Calculated properties

r²SCAN+rVV10 run on polar Pca2₁ phase of HfO₂ with 6.25 cat.% Ba and 6.25 cat.% Mo, zero stress, one Hf₂₈Ba₂Mo₂O₆₄ SQS supercell, coherent switching, oxygen moving across the cation planes, Pbcm pathway finished: volume per cation site (at the transition state) = 33.45 Å³, calculated band gap (at the transition state) = 1.9 eV
r²SCAN+rVV10 run on polar o-ZrO₂ co-doped with cation-site Al (6.25%) and anion-site H (3.12%), unstressed, disorder represented by a single Zr₃₀Al₂O₆₂H₂ quasirandom cell finished: volume per cation site = 33.43 Å³, mean polar displacement of the anions from their fluorite sites = 0.258 Å
r²SCAN+rVV10 run on Mg-doped polar orthorhombic HfO₂ (Pca2₁) with Mg on 6.25% of cation sites and charge-compensating vacancies on 3.12% of O sites, biaxially strained (0%) (111) film, single Hf₃₀Mg₂O₆₂ SQS, coherent polarization reversal by exchange of the polar and nonpolar spacer layers (remark: the band's highest image may be no saddle; another path to the same state is lower) finished: volume per cation site (at the transition state) = 34.33 Å³, calculated band gap (at the transition state) = 4.3 eV
r²SCAN+rVV10 run on Pca2₁ HfO₂ with 6.25% La on cation sites and compensating vacancies on 1.56% of O sites, dopants filling adjacent cation planes perpendicular to the b axis in turn, homogeneous switching, Pca2_1 → Pbcm → Pca2_1 with O crossing the cation planes, stress-free Hf₃₀La₂O₆₃ cell finished: volume per cation site (at the transition state) = 33.09 Å³, calculated band gap (at the transition state) = 3.8 eV